Simulation summary

Y5Ga2Sb2 [Cmce] by r2SCAN+rVV10 → maximum on-site magnetic moment 0.13 μB, magnetisation μ_0M 0.05 T, spin polarization ratio at the Fermi energy (absolute value) 76 %, energy by which FM order is favored over the best competing order 9 meV per magnetic atom
Mn2In2Ge [P-3m1] by r2SCAN → crystallographic density D_x 7.05 g/cm³, E_compound − E_competing phases 74 meV per atom, energy of cohesion 3.07 eV per atom, D(E_F) 0.52 per eV per atom
Zr10In3Bi3 [P-62m] by r2SCAN+rVV10 → formation energy -0.45 eV per atom
LiSc2O3 [Cmmm] by r2SCAN with the coupling to phonons → r2SCAN Sommerfeld coefficient 4.52 mJ/(mol K²)
InAlS3 [P6_1] by HSE06 → calculated E_g (direct) 3.57 eV, calculated E_g (with SOC) 3.47 eV
Sr4SbAsO [P4/nmm], temperature: 300 by HSE06 → lattice thermal conductivity along the c axis at 300 K (BTE, HSE06) 0.87 W/mK
Zr2Ga3 (151) surface [Fdd2] by r2SCAN+rVV10 → E_surf 1.89 J m-2
geversite (platinum diantimonide), (100) facet by r2SCAN → ionization energy 4.79 eV